Simulation summary

Calculations on Sc replacing Hf in monoclinic hafnium oxide (P2₁/c) (defects of charge -1 at 1 × 10²⁰ cm⁻³, no scattering by free electrons or holes) with r²SCAN + T-matrix and Boltzmann transport (remark: this method missed its lab check on dopants that give free carriers; the defect's scattering is probably a little low; the host's anharmonic force constants fit less well than usual) yield an average phonon-defect scattering rate at 1.5 THz due to force-constant changes only of 0.29 ns⁻¹, an average phonon-defect scattering rate at 2 THz due to force-constant changes only of 1.1 ns⁻¹, an average phonon-defect scattering rate at 3 THz due to force-constant changes only of 9.0 ns⁻¹, an average phonon-defect scattering rate at 4 THz due to force-constant changes only of 18 ns⁻¹, an average phonon-defect scattering rate at 6 THz due to force-constant changes only of 29 ns⁻¹ and an average phonon-defect scattering rate at 8 THz due to force-constant changes only of 19 ns⁻¹.

With a collision-limit estimate on ωB97M(2)//PBE0-D3(BJ), we obtain for the gas-phase reaction [AlH2F]2 → 2 AlH2F (remark: not checked against measurements) an upper bound on log10(k∞/s⁻¹) at 200 °C of -0.9, an upper bound on log10(k∞/s⁻¹) at 300 °C of 2.4 and an upper bound on log10(k∞/s⁻¹) at 400 °C of 4.7.

Calculations on the Si adatom on Ca-terminated CrB-type CaSi(110) (ideal cut, lowest-energy termination) with RPBE (remark: the same calculation in r2SCAN missed its lab check on pure metals' adatoms; its lowest form is Si vacancy plus 2 × Si adatom; a lower path may exist; uses lower magnetic states in which it wasn't relaxed; this ideal face wouldn't be stable in equilibrium) yield a migration barrier across [001] of 1.26 eV and a migration energy perpendicular to [001] referenced to the lowest metastable state on the path of 1.16 eV.

Calculations on an adlayer of NH3 on Al/Co-terminated CoAl(110) (0.91 nm² cell) with rev-vdW-DF2 (remark: not checked against measurements) yield a ΔE_ads per adsorbate (mean, 1.1 nm^-2, negative = exothermic) of -0.95 eV, a ΔE_ads per adsorbate (mean, 2.2 nm^-2, negative = exothermic) of -0.87 eV, a ΔE_ads per adsorbate (mean, 3.3 nm^-2, negative = exothermic) of -0.78 eV, a ΔE_ads per adsorbate (mean, 4.4 nm^-2, negative = exothermic) of -0.73 eV, a ΔE_ads per adsorbate (mean, 5.5 nm^-2, negative = exothermic) of -0.63 eV and a ΔE_ads per adsorbate (mean, 6.6 nm^-2, negative = exothermic) of -0.54 eV.

With optB88-vdW//rev-vdW-DF2, we obtain for the reaction Ru(cod)(CO)3* + O* → Ru(cod)(CO)2* + CO2* on Ru(0001) (cod: 1,5-cyclooctadiene) (remark: the same calculation in rev-vdW-DF2 missed its lab check; a ligand is bound by another atom than usual; only an estimate, as no saddle converged) an activation energy relative to the separately adsorbed reactants of 1.86 eV.

With optB88-vdW//r²SCAN+rVV10, we obtain for the reaction Si3H8 → SiH(SiH3)2* + H* on bare Si(100), with buckled dimers (p(2×2)) (1.18 nm² cell) (remark: r2SCAN+rVV10 missed its lab check on barriers; a lower path may exist; an unconfirmed saddle; the saddle may be that of another motion) a surface reaction barrier starting from the adsorbed state of 0.16 eV and an E_TS relative to the separated reactants of -0.73 eV.

With r²SCAN+rVV10, we obtain for a 6-atom Cu cluster on bare hexagonal La2O3(0001) (lowest heaped or upright form) a minimum Cu–Cu distance within the cluster of 2.22 angstrom, a d_min(O_surf) of 1.92 angstrom, a q_B(cluster) of 0.00 e, a Hirshfeld net spin population N↑ − N↓ of the cluster of 0.0 μB and a metal–support adhesion energy of the whole cluster, with the free cluster held in its adsorbed shape (positive if bound) of 4.71 eV.

Calculations on a Ga atom (neighbours O at 1.84, 1.89, 1.95, 2.01 and 2.02 Å; nearest metal Ga at 2.81 Å; 4.15 Å from the defect) at an O vacancy (charge +1; the missing O was bonded to 2 Ga and 2 Zn; nearest metals Ga at 1.8 Å, Zn at 2.0 Å, Zn at 2.2 Å, Ga at 2.3 Å and Ga at 3.2 Å) in amorphous Ga-Zn-O with Ga:Zn = 5:1 with LAK on r²SCAN geometries (remark: not checked against measurements; a learned potential made the glass; the isotropic part lacks core polarization; this form is never the stable one in HSE06) yield a ⁶⁹Ga isotropic hyperfine coupling constant of 93.0 MHz, a ⁶⁹Ga hyperfine tensor eigenvalue closest to zero of 89.0 MHz, a ⁶⁹Ga hyperfine principal value (intermediate in magnitude) of 89.0 MHz and a principal ⁶⁹Ga hyperfine coupling constant of largest magnitude of 100 MHz.